DFT results

At the DFT (r2SCAN) level, Cu4 Mg1 Sc1 (F-43m, cubic) shows a Bader partial charge averaged over Sc sites of 1.51 e, a Bader partial charge averaged over Mg sites of 1.54 e and a Bader partial charge averaged over Cu sites of -0.76 e.
At the r2SCAN+rVV10 level, Br6 In1 Pb1 Sc1 (P312, trigonal) shows an E(VB) − E(VB−1) of 0.79 eV.
According to r2SCAN+rVV10, Ag1 Cl6 Cs2 Eu1 (Fm-3m, cubic) has a magnetization of 0.23 T and a spin polarisation at the Fermi level of 100 %.
According to DFT (r2SCAN), Ge3 La2 Rh4 Zr1 (P-4m2, tetragonal) has a bulk modulus B_0 of 136 GPa.